Calculated properties

Hf4GaS8 (F-43m, no. 216), on the lattice of Ti4GaS8 by r2SCAN meta-GGA → bulk modulus 112 GPa
TiSn2NbSe8 (P3m1, no. 156) by HSE06+D3(BJ) → formation energy -0.73 eV per atom
LiZn2ScO4 (I-42m) by MACE-MPA-0 (machine-learned potential) → formation energy -2.27 eV per atom
CaPbAg4Ge2S8 (P222) by DFT (PBEsol) → formation energy -0.51 eV per atom
V2CrTi (P4/mmm, no. 123) by PET-OMat-S (machine-learned potential) → lowest optical phonon at the zone centre (negative if imaginary) 143.7 cm⁻¹
Sc4ZrAg (P4/mmm, no. 123), +0.8% biaxial strain in the (001) plane by HSE06 hybrid DFT → volume 23.7 Å³ per atom
RbRhSe2 (R-3m, no. 166) by r2SCAN meta-GGA → elastic constant C13 35.56 GPa, elastic constant C33 78.08 GPa, elastic constant C44 30.85 GPa, Poisson's ratio (Hill average) 0.271, longitudinal speed of sound in a polycrystal 4.112 km/s, transverse speed of sound in a polycrystal 2.305 km/s
Mn2STe (Pmc21, no. 26) by vdW-DF-C09 → volume 25.7 Å³ per atom
BaCaZr2O6 (Amm2, no. 38) by r2SCAN meta-GGA → density 5.215 g/cm³, mean distance to the nearest neighbour 2.162 Å, lattice constant a 8.299 Å, lattice constant b 5.863 Å, lattice constant c 5.965 Å, mean distance from the Zr site to its 6 nearest neighbours 2.092 Å
Mg5BeNiS8 (Immm) by HSE06 hybrid DFT → formation energy -1.14 eV per atom
KInF3 (R3, no. 146) by HSE06 hybrid DFT → computed smallest direct gap 4.652 eV, hole mass (harmonic mean over directions) 2.398 m_e
C9H8BrNS (P-1, no. 2) by HSE06+D3(BJ) (remark: doubtful) → mean electron effective mass 3.47 electron masses